DFT results

When KRb₅Cu₂Br₄ (space group C2/m) (in the KRb₅Au₂Br₄ lattice) is calculated with HSE, the mean nearest-neighbour distance is 3.442 angstrom and the mean distance d_avg of the 6 nearest atoms from the Cu site is 3.538 angstrom.
We ran r²SCAN on Pd₄Si (space group P4/nmm) ([100]–[001] shear strain: +1.2%) and found that its mean nearest-neighbour distance is 2.480 angstrom, its shortest center-to-vertex distance in the Pd coordination polyhedron is 2.378 angstrom and its longest Pd bond length in the first coordination shell is 2.845 angstrom.
We ran HSE06+D3 on C₃H₉ClGe (space group P2₁/m) (in the C₃H₉ClSi lattice) and found that its mean nearest-neighbour distance is 1.230 angstrom and its mean distance d_avg of the 3 nearest atoms from the Ge site is 1.929 angstrom.
We ran GGA-PBEsol on MnGa2Se4 (space group I-4) (spins 90° spiral) and found that its mean nearest-neighbour distance is 2.433 angstrom.
When 1T-PtS₂ ([11-20]–[0001] shear strain: +6.75%) is calculated with HSE06+D3, the mean nearest-neighbour distance is 2.364 angstrom, the shortest center-to-vertex distance in the S coordination polyhedron is 2.364 angstrom and the longest S bond length in the first coordination shell is 2.374 angstrom.
We ran r²SCAN on Lu₃FeO₆ (space group Cmc2₁) (in the La₃FeO₆ lattice) and found that its mean nearest-neighbour distance is 2.102 angstrom and its mean distance d_avg of the 7 nearest atoms from the Lu site is 2.506 angstrom.
We ran GGA-PBEsol on FePt₃Pd₁₂ (space group P4/mmm) (in the FePt₃Ni₁₂ lattice) and found that its mean nearest-neighbour distance is 2.503 angstrom and its mean distance d_avg of the 12 nearest atoms from the Pd site is 2.526 angstrom.
When Ta₆V₂Pd (space group Immm) (uniaxial ε_[010] = +1.5%, ε⊥ = 0) is calculated with r²SCAN, the mean nearest-neighbour distance is 2.763 angstrom, the shortest center-to-vertex distance in the Ta coordination polyhedron is 2.754 angstrom and the longest Ta bond length in the first coordination shell is 3.298 angstrom.
When V₃NbHf₂N₆ (space group P3m1) (in the Cr₃NbHf₂N₆ lattice) is calculated with r²SCAN, the mean nearest-neighbour distance is 2.140 angstrom and the mean distance d_avg of the 6 nearest atoms from the V site is 2.136 angstrom.
When TiZrVTe₆ (space group Cm) (in the HfZrVTe₆ lattice) is calculated with r2SCAN+rVV10, the mean nearest-neighbour distance is 2.792 angstrom and the mean distance d_avg of the 6 nearest atoms from the Ti site is 2.783 angstrom.
When Sc₂O₃ (space group P6₃/mmc) (in the Ga₂O₃ lattice) is calculated with GGA-PBEsol, the mean nearest-neighbour distance is 1.946 angstrom and the mean first-shell distance ⟨R⟩ for the Sc site is 1.986 angstrom.
When Bi₄Sc₄Se₈TeS₃ (space group Pm) (in the Bi₄As₄Se₈TeS₃ lattice) is calculated with rev-vdW-DF2, the mean nearest-neighbour distance is 2.737 angstrom and the mean first-shell distance ⟨R⟩ for the Sc site is 2.709 angstrom.
We ran r²SCAN on Ti₄CN (space group Cmmm) (in the Hf₄CN lattice) and found that its mean nearest-neighbour distance is 2.216 angstrom and its mean distance d_avg of the 3 nearest atoms from the Ti site is 2.244 angstrom.
We ran r²SCAN on Fe₄Ni₂InGa (space group P-4m2) (in the Fe₄Ni₂AlGa lattice) and found that its mean nearest-neighbour distance is 2.451 angstrom and its mean distance d_avg of the 8 nearest atoms from the In site is 2.522 angstrom.
When MgCo₂ (space group Fd-3m) (↑↑↓↓ spin order) is calculated with GGA-PBEsol, the mean nearest-neighbour distance is 2.517 angstrom.
We ran r²SCAN on epsilon-Cu₃Sn (space group Pmmn) ([010]–[100] shear strain: +1.5%) and found that its mean nearest-neighbour distance is 2.608 angstrom, its shortest center-to-vertex distance in the Cu coordination polyhedron is 2.581 angstrom and its longest Cu bond length in the first coordination shell is 2.967 angstrom.
We ran HSE on wurtzite BP (space group P63mc) (+4.5% shear strain between [1-100] and [11-20]) and found that its mean nearest-neighbour distance is 1.932 angstrom, its shortest center-to-vertex distance in the P coordination polyhedron is 1.932 angstrom and its longest P bond length in the first coordination shell is 1.973 angstrom.
We ran GGA-PBEsol on LiSn₂Cl₅ (space group P1) ((001) biaxial strain, ε∥ = +3%, ε⊥ = 0) and found that its mean nearest-neighbour distance is 2.544 angstrom, its shortest center-to-vertex distance in the Cl coordination polyhedron is 2.417 angstrom and its longest Cl bond length in the first coordination shell is 3.270 angstrom.
When Al₃TeSe₂ (space group C2/m) (in the Ga₃TeSe₂ lattice) is calculated with HSE06+D3, the mean nearest-neighbour distance is 2.490 angstrom and the mean distance d_avg of the 4 nearest atoms from the Al site is 2.528 angstrom.
When Ca₄MgZn₃Ge₄ (space group Imm2) (in the Ba₄MgZn₃Ge₄ lattice) is calculated with GGA-PBEsol, the mean nearest-neighbour distance is 2.817 angstrom and the mean distance d_avg of the 12 nearest atoms from the Ca site is 3.516 angstrom.
When NiAl₂S₄ (space group C2/m) (in the NiCr₂S₄ lattice) is calculated with GGA-PBEsol, the mean nearest-neighbour distance is 2.289 angstrom and the mean distance d_avg of the 6 nearest atoms from the Al site is 2.356 angstrom.
When CaBiSe₂Br (space group C2/m) ((001) biaxial strain, ε∥ = +1.5%, ε⊥ = 0) is calculated with r²SCAN, the mean nearest-neighbour distance is 2.812 angstrom, the shortest center-to-vertex distance in the Se coordination polyhedron is 2.711 angstrom and the longest Se bond length in the first coordination shell is 3.214 angstrom.
When Ti₆PdSe₂ (space group P-62m) (in the Zr₆PdSe₂ lattice) is calculated with r²SCAN, the mean nearest-neighbour distance is 2.788 angstrom and the mean first-shell distance ⟨R⟩ for the Ti site is 3.098 angstrom.
We ran GGA-PBEsol on IrMn (space group P4/mmm) ((001) biaxial strain, ε∥ = +1.5%, ε⊥ = 0) and found that its mean nearest-neighbour distance is 2.617 angstrom, its shortest center-to-vertex distance in the Mn coordination polyhedron is 2.617 angstrom and its longest Mn bond length in the first coordination shell is 2.700 angstrom.